DFT results

According to r²SCAN, RbCuO in I4/mmm has a C11 of 52.3 GPa, a C12 of 23.5 GPa, a C13 of 16.8 GPa, a C33 of 58.9 GPa, a C44 of 6.9 GPa and a C66 of 19.0 GPa.
At the r2SCAN+rVV10 level, C5H16CdCl2O9P2 in P-1 shows a C24 of 2.6 GPa, a C25 of 2.2 GPa, a C26 of 0.9 GPa, a C34 of -1.8 GPa, a C35 of 0.2 GPa and a C36 of 0.9 GPa.
At the r²SCAN level, Cu2AsSe2S in Cmc21 shows a C44 of 6.5 GPa, a C55 of 20.7 GPa and a C66 of 7.0 GPa.
At the r²SCAN level, LaY2Al in P4/mmm shows a C11 of 73.9 GPa, a C12 of 12.8 GPa, a C13 of 38.3 GPa, a C33 of 53.2 GPa, a C44 of 47.7 GPa and a C66 of 34.9 GPa.
At the r²SCAN level, ScAu2 in I4/mmm shows a C11 of 163 GPa, a C12 of 120 GPa, a C13 of 98.1 GPa, a C33 of 244 GPa, a C44 of 56.0 GPa and a C66 of 92.1 GPa.
At the r²SCAN level, SrCaAgAu in Amm2 shows a C44 of 17.8 GPa, a C55 of 22.3 GPa and a C66 of 21.3 GPa.
At the r²SCAN level, La8MgAg2 in C2/m shows a C44 of 17.5 GPa, a C55 of 10.5 GPa, a C66 of 15.1 GPa, a C15 of -3.7 GPa, a C25 of 3.2 GPa and a C35 of -5.3 GPa.
At the r²SCAN level, AgPt2S4 in P2/m shows a C46 of -7.3 GPa.
According to r2SCAN+rVV10, In2GeSe4 in C2/m has a C11 of 78.8 GPa, a C12 of 39.1 GPa, a C13 of 36.2 GPa, a C22 of 92.8 GPa, a C23 of 24.9 GPa and a C33 of 103 GPa.
According to r²SCAN, Ni2MnS4 in Imma has a C44 of 48.2 GPa, a C55 of 43.9 GPa and a C66 of 39.7 GPa.
At the r²SCAN level, TaRhIrAl in I-4m2 shows a C11 of 338 GPa, a C12 of 231 GPa, a C13 of 192 GPa, a C33 of 411 GPa, a C44 of 95.5 GPa and a C66 of 193 GPa.
At the r²SCAN level, Mg14MnBi in P-6m2 shows a C11 of 71.5 GPa, a C12 of 32.7 GPa, a C13 of 21.4 GPa, a C33 of 78.2 GPa and a C44 of 17.1 GPa.
At the r²SCAN level, Zr2ON2 in P1 shows a C11 of 356 GPa, a C12 of 145 GPa, a C13 of 143 GPa, a C22 of 345 GPa, a C23 of 144 GPa and a C33 of 342 GPa.
According to r²SCAN, V2NiGe in P21/m has a C11 of 252 GPa, a C12 of 98.5 GPa, a C13 of 111 GPa, a C22 of 286 GPa, a C23 of 111 GPa and a C33 of 306 GPa.
At the r²SCAN level, Ag2CuSiSe4 in I-4 shows a C11 of 73.3 GPa, a C12 of 61.9 GPa, a C13 of 53.5 GPa, a C33 of 67.7 GPa, a C44 of 17.1 GPa and a C66 of 22.4 GPa.
According to r²SCAN, ScMo5 in Cmmm has a C11 of 340 GPa, a C12 of 132 GPa, a C13 of 187 GPa, a C22 of 344 GPa, a C23 of 126 GPa and a C33 of 337 GPa.